Computed values

Formula	Space group	Case	Functional	Third-order anharmonic force in classically sampled thermal configurations as a percent of the harmonic force	Γ_4ph as a percentage of Γ_total for heat-carrying phonons	Coherence contribution to lattice thermal conductivity in percent
La2CuN2F2	I4/mmm	300 K	r2SCAN meta-GGA	18	9	6